Simulation summary

| compound | symmetry | method | bulk modulus B [GPa] |
|---|---|---|---|
| BaSc8SnSb4Te5 | P2/m | DFT-r2SCAN | 48 |
| Ag2ZnSiSe4 | I222 | r²SCAN+rVV10 | 35 |
| CsY2CuTeSe3 | Cmcm | r²SCAN+rVV10 | 47 |
| TaNaN2 | Pna21 | r²SCAN+rVV10 | 73 |
| AlLiSi2As4 | P-42c | DFT-r2SCAN | 66 |
| GaVO4 | C2/m | DFT-r2SCAN | 153 |
| PaCsO3 | Pm-3m | DFT-r2SCAN | 142 |
| ordered Na0.5Li0.5F | P4/mmm | DFT-r2SCAN | 62 |
| L12 Pt3Ga | Pm-3m | DFT-r2SCAN | 241 |
| GaY5Te5 | C2/m | r²SCAN+rVV10 | 51 |
| Nb3YO6 | P63/mcm | DFT-r2SCAN | 172 |
| LaAcCoAlO6 | P4/nmm | DFT-r2SCAN | 213 |
| Ca2BeZn3P4 | P21/m | DFT-r2SCAN | 77 |
| NiLu2Si6 | Cmmm | DFT-r2SCAN | 102 |
| Zr2CoGa8 | P4/mmm | DFT-r2SCAN | 113 |
| SnB4O7 (tin(II) tetraborate) | P2/c | DFT-r2SCAN | 31 |
| RbTh2As3O12 | C2/c | DFT-PBEsol | 80 |
| L21 SnMnRh2 | - | DFT-r2SCAN | 187 |
| V6Fe4Cu3O24 | P-1 | r²SCAN+U | 96 |
| Li2GeOSe2 | Cmc21 | DFT-r2SCAN | 27 |
| CdIr5NiMgB2 | P2/m | DFT-r2SCAN | 230 |
| K4Bi3SbO12 | R3 | DFT-r2SCAN | 70 |
| Al3FeAc4O12 | Im-3m | r²SCAN+U | 198 |
| PdLaNH2 | P4/mmm | DFT-r2SCAN | 136 |
| Be2MgY2Si2O10 | P21/c | DFT-r2SCAN | 126 |
| ordered Ga0.25Al0.75As | P-43m | r²SCAN+rVV10 | 77 |
| V2ThSi2N | P4/mmm | DFT-r2SCAN | 157 |
| Zr6In3N4 | P-6m2 | DFT-r2SCAN | 150 |
| Pb2Nb5Te2 | I4/mmm | r²SCAN+rVV10 | 57 |
| V7NbS14 | P-3 | DFT-r2SCAN | 62 |
| Pt11RuTm4 | P4/m | DFT-r2SCAN | 197 |
| In31TiP32 | P-43m | r²SCAN+rVV10 | 71 |